According to RPBE+D3, a (0001)-oriented Te-I surface (6.0 Å thick) has an IP of 5.68 eV. When Te (P3121) is measured, the ionisation energy is 4.9 eV (sum of gap and electron affinity).